First-principles data

* HfMoGe (No. 62), (100) face, slab thickness = 7.0 Å: HSE12s (remark: doubtful: it includes the strain energy of another functional's geometry) surface formation energy 3.00 J m⁻²